DFT results

When Sr3CaSn4O12(010) surface in Pm (O-terminated, with O and 2 Sn beneath, from the bulk band edges) is calculated with HSE06, the CBM depth below vacuum is 3.30 eV.
We ran r2SCAN+rVV10 on CdZn3Te4(100) surface in P-43m (terminated by a half layer of Zn, with 2 Te beneath, from the bulk band edges) and found that its CBM depth below vacuum is 3.67 eV.